Simulation summary

| Crystal | Symmetry | Case | Method | Result |
|---|---|---|---|---|
| In3AlP4 | I-42m, No. 121 | -2.4% (100) biaxial strain, out-of-plane dimension fixed | PBEsol | ΔE vs. the undeformed cell 14.48 meV per atom; half-trace of the in-plane stress tensor (compression negative) -4.239 GPa |
| GaS | Pnnm | +2% uniaxial strain along [100], other dimensions held | r2SCAN | ΔE vs. the undeformed cell 1.073 meV per atom; axial stress under uniaxial loading (tensile positive) 0.753 GPa |
| MoO3-II | P21/m | +1.5% uniaxial strain along [001], other dimensions held | rVV10 | ΔE vs. the undeformed cell 0.372 meV per atom; axial stress under uniaxial loading (tensile positive) 0.570 GPa |
| delafossite ScCuO2 | R-3m, No. 166 | +1% biaxial strain parallel to (11-20) | PBEsol | ΔE vs. the undeformed cell 2.619 meV per atom; half-trace of the in-plane stress tensor (compression negative) 3.319 GPa |
| GaBAs2 | R3m, No. 160 | -0.5% biaxial strain parallel to (10-10) | r2SCAN | ΔE vs. the undeformed cell 0.639 meV per atom; half-trace of the in-plane stress tensor (compression negative) -1.141 GPa |
| RbBrF2 | R-3m | -2.25% biaxial strain in the (0001) plane | SevenNet-l3i5 (machine-learned potential) | ΔE vs. the undeformed cell 1.215 meV per atom; half-trace of the in-plane stress tensor (compression negative) -0.185 GPa |
| Ni3N | P6322, No. 182 | +2.4% (10-10) biaxial strain, out-of-plane dimension fixed | PET-OMAD-S (machine-learned potential) | ΔE vs. the undeformed cell 15.23 meV per atom; half-trace of the in-plane stress tensor (compression negative) 10.06 GPa |
| L12 TiPd3 | Pm-3m, No. 221 | +3% [111] uniaxial strain | AM05 | ΔE vs. the undeformed cell 12.09 meV per atom; axial stress under uniaxial loading (tensile positive) 8.742 GPa |
| InGaSSe | P3m1, No. 156 | +1.5% (0001) biaxial strain, out-of-plane dimension fixed | rev-vdW-DF2 | ΔE vs. the undeformed cell 2.837 meV per atom; half-trace of the in-plane stress tensor (compression negative) 1.341 GPa |
| Ba4PoTe3 | Pm-3m | +2.4% biaxial strain in the (001) plane | r2SCAN+D4 | ΔE vs. the undeformed cell 11.67 meV per atom; half-trace of the in-plane stress tensor (compression negative) 1.648 GPa |
| Co7Al | Fm-3m, No. 225 | +1.5% [001] uniaxial strain | MEAM (force field) | ΔE vs. the undeformed cell 0.961 meV per atom; axial stress under uniaxial loading (tensile positive) 1.761 GPa |
| Cd3HgS2Te2 | P3m1, No. 156 | +1% [0001] uniaxial strain | AM05 | ΔE vs. the undeformed cell 0.530 meV per atom; axial stress under uniaxial loading (tensile positive) 0.592 GPa |
| Sc2InAl2N5 | C2/m, No. 12 | +2% (001) biaxial strain, out-of-plane dimension fixed | r2SCAN | ΔE vs. the undeformed cell 12.77 meV per atom; half-trace of the in-plane stress tensor (compression negative) 9.271 GPa |
| Y2O2BrI | P4mm, No. 99 | +2.25% [110]/[001] shear strain | LDA | ΔE vs. the undeformed cell 0.564 meV per atom; shear stress τ 0.390 GPa |
| TiO2(B) | C2/m, No. 12 | +2.25% [001]/[010] shear strain | MACE-MPA-0 (machine-learned potential) | ΔE vs. the undeformed cell 1.242 meV per atom; shear stress τ 1.436 GPa |
| Mg2Zn2STe3 | Pmm2 | +1% uniaxial strain along [100] | PET-MAD-S 1.6 (machine-learned potential) | ΔE vs. the undeformed cell 0.497 meV per atom; axial stress under uniaxial loading (tensile positive) 0.548 GPa |